Calculated properties

Crystal  Symmetry  System  Method  Remark  Result
S-substituted SnO2 (P42/mnm, O-site dopant fraction x = 3.12%, N_S = 1.7×10²¹ cm⁻³)  -  periodic array of neutral dopants, at the undoped r2SCAN lattice, site symmetry m, no spin-orbit coupling  HSE06 on r²SCAN geometries  not checked against measurements; another form is close in energy, and other methods may prefer it  calculated mean energy of the lowest impurity band in the gap (above the valence band edge) 0.19 eV; calculated bottom of the lowest impurity band in the gap (above the valence band edge) 0.08 eV; calculated top of the lowest impurity band in the gap (above the valence band edge) 0.28 eV; filling of the lowest impurity band in the gap 100 %; share on S of the lowest impurity band in the gap 23 %; share on S's neighbors of the lowest impurity band in the gap 10 %
surface reaction CH2CCH_ads → CH2CC_ads + H_ads on single-crystal Cu(111)  -  -  r²SCAN+rVV10//rev-vdW-DF2  not checked against measurements  reaction energy E_rxn, non-interacting separate adsorbates 0.25 eV
C54 TiSi2  Fddd  V migration by the vacancy mechanism, path: the lowest for long-range travel along one line, on Ti's site, paired with a vacancy of Ti  DFT-r2SCAN  a rival form or path lies close; not checked against measurements  lowest principal value of the elastic dipole difference, saddle point minus orientation-averaged ground state (positive = expansive) 4.0 eV; ΔP2 (ΔP1 ≤ ΔP2 ≤ ΔP3), principal values of the saddle-point elastic dipole minus the orientation-averaged ground-state dipole, positive = expansive 10.6 eV; highest principal value of the activation elastic dipole tensor (saddle point minus orientation-averaged ground state, positive for expansion) 18.5 eV
parallel SnS2 (top)/ZrS2 (bottom) bilayer along the AbC AbC → AbC BcA sliding path  -  stacking order: bottom → top, anions: uppercase, in-plane lattices: strained to match  optB86b-vdW  not checked against measurements  unit cell length a 3.662 Å; change in the electrostatic potential rise from the vacuum below to the vacuum above -35.3 mV; switchable P_2D (half the absolute change in vertical dipole per area) 0.156 pC/m
rutile TiO2 with 1 Mg for Ti and 1 O vacancy in 16 formula units  -  lowest arrangement found, stress-free, space group Cm, the ideal rutile cell's axes a ≤ b, single domain at 0 K and fixed strain  r²SCAN+rVV10 with PBEsol's Born charges and ε∞  this method missed its lab check; the cell is polar, so this may be a frozen ferroelectric's response; undoped rutile TiO2 comes out much too soft  ΔD/(ε0 ΔE) along b between E = ±1 MV/cm 140; induced polarisation along the b axis at 1 MV/cm, in the stiffer sense 11.74 μC/cm2; volumetric capacitive energy density at 1 MV cm⁻¹ along b, for the field sign giving the smaller induced polarization 5.15 J/cm³; b-axis polarization induced by a 1 MV/cm field of the softer polarity 12.96 μC/cm2; stored energy density U under an electric field of 1 MV/cm in the more polarizable sense along b 5.69 J/cm³
gaseous MnH(CO)  -  name: carbonylhydridomanganese  binary-encounter-Bethe (BEB) theory on Hartree-Fock orbitals with an ωB97M-V threshold  not checked against measurements; Hartree-Fock's electronic state may differ from DFT's  total ionization cross section at an incident electron energy of 50 eV 6.12 Å²; total ionization cross section at an incident electron energy of 70 eV 6.54 Å²; total ionization cross section at an incident electron energy of 100 eV 6.52 Å²; total ionization cross section at an incident electron energy of 200 eV 5.50 Å²; total ionization cross section at an incident electron energy of 500 eV 3.46 Å²; total ionization cross section at an incident electron energy of 1000 eV 2.17 Å²
gaseous SiF3(NHMe)  -  name: trifluoro(methylamino)silane  ωB97X-D3(BJ)  -  Si–F distance (center to ligand) 1.583 Å; R_Si–N 1.672 Å; min ∠F-Si-F 104 degrees; max. bond angle F-Si-F 110 degrees; min ∠F-Si-N 109 degrees; largest F–Si–N bond angle 115 degrees
monoclinic hafnium oxide  P21/c, monoclinic  Sr substitutional on Hf, μ_tot(q = +2) = 2 μB, μ_tot(q = +1) = 1 μB, q = +2 in a metastable atomic configuration  DD-r²SCAN  the host also self-traps holes; from an extrapolated curve; such barriers missed their lab check, and real ones can be far lower  classical h⁺ capture barrier (CCD curve crossing, q_initial = +1) 0.05 eV; hole capture barrier from Marcus theory (initial charge state +1) 0.06 eV
a-InGaO (In:Ga = 1:1)  -  Ga atom (bonded to 4 O; 1.85 Å from the defect) at an O vacancy (charge +2; the missing O was bonded to 1 In and 2 Ga; nearest metals Ga at 1.8 Å, In at 2.3 Å, Ga at 2.7 Å, Ga at 2.8 Å and In at 3.2 Å)  HSE06 on r²SCAN geometries  such values missed their lab check; a learned potential made the glass; includes a lasting rearrangement of the glass  nuclear quadrupole coupling constant C_Q of ⁷¹Ga 33.8 MHz
pristine Ru(0001)  -  reaction HfCp(NMe2)3 → C11H22HfN3* + H* (by C-H scission; HfCp(NMe2)3 = (cyclopentadienyl)tris(dimethylamido)hafnium), slab cell with a surface area of 1.01 nm²  r²SCAN+rVV10  crowded by its periodic images  dTS(C–H) of the bond cleaved in the reaction 1.50 Å; lower bound on ν_imag of the transition state 964 cm^-1; ZPE correction to the transition-state energy, relative to the separated reactants -0.13 eV
Al(C2H5)2F adspecies on the Al termination of RuAl(100)  -  -  rev-vdW-DF2  -  internal Al-F bond length of the adsorbate 1.86 Å
CHNH* dissociation to HCN* + H* over the Ru/Si-terminated CsCl-type RuSi(110) slab  -  -  rev-vdW-DF2  -  N–H distance in the transition state, breaking bond 1.49 Å; transition-state imaginary-mode wavenumber with immobile slab atoms, sign dropped 1033 cm^-1; q_Bader(ads) at the TS -1.41 e; zero-point energy correction to the forward activation energy -0.20 eV
Rh bulk self-diffusion  -  -  RPBE+D4  the same calculation in r2SCAN missed its lab check  VFE of Rh 2.63 eV; self-interstitial formation energy E_f^SIA of Rh 7.57 eV
second transition state for H3PO4-assisted hydrolysis of the Si–N bond in the silicon nitride cluster model Si(NH2)F2-N(SiH3)2 in aqueous solution  -  3 further explicit waters, etchant at 1 mol/L, associative path; at this point: H transfer  ωB97M-V/SMD//B3LYP-D4  -  Wiberg bond index of the Si–N bond to the leaving group 0.76; IAO-derived charge of the silicon center 1.87 e; q_IAO(leaving N) -1.31 e
β-ZrF4(100) with one added ZrF4 unit  -  reaction ZrCl2* + 2 F* → ZrF2Cl2(g) at the added Zr atom (originally bonded to 6 F), A = 1.54 nm² per surface cell  ωB97M-V//r²SCAN+rVV10  not checked against measurements  energy change on desorption of the etch product 1.89 eV
elementary step Ni(PF3)2* → Ni(PF3)* + PF3* on NiSi(111) with mixed Ni/Si termination  -  -  rev-vdW-DF2  this method missed its lab check  Ea from the adsorbed reactant 0.39 eV